* Ba2FeO6Sb (Fm-3m), (100) slab: r²SCAN+U surface energy 1.20 J/m²
* Cd2SeTe (P-4m2): G0W0 from r²SCAN (with r²SCAN's spin-orbit coupling added) theoretical excess of the least direct gap over the band gap by G0W0 with spin-orbit coupling 0.00 eV
* CoCuPd2 (P-6m2): DFT (r2SCAN) volume 13.3 Å³ per atom
* HfNi3O14Y4 (R-3m), (11-20) slab, spin-unpolarized: r²SCAN+U work function 3.98 eV
* Li3Ta2NbIr3Ga3 (P3m1): DFT (r2SCAN) volume 14.3 Å³ per atom
* LiN6TaZr3 (Ia-3), (321) slab: DFT (r2SCAN) surface energy 1.20 J/m²
* Au2LuMgSn2 (P-4m2), (110) slab: DFT (r2SCAN) work function 4.18 eV
* Be2SSe (P-4m2): hybrid DFT (HSE06) theoretical band gap 3.39 eV